Computed values

Q: What does transition-state theory on rev-vdW-DF2//r2SCAN+rVV10 (no better than guessing on published processes) give for the initial uptake of tetrakis(dimethylamido)hafnium after the inhibitor 3-hexyne (100 Pa; a layer with a one-molecule gap in each cell wherever it stays) on bare W(110) versus amorphous TiO2 with 4.1 OH per nm² (precursor at 10 Pa) (remark: this method missed its lab check on sticking probabilities; first steps on ideal surfaces, not a film's selectivity; one patch of a glass that a learned potential made; this approach missed its lab check on selectivity; uptake on TiO2 is rough; uptake on W(110) is rough)?
A: The log10 of the uptake rate ratio of W(110) to TiO2 at 150 °C is -10.4, the log10 of the uptake rate ratio of W(110) to TiO2 at 250 °C is -10.5 and the log10 of the uptake rate ratio of W(110) to TiO2 at 350 °C is -10.5.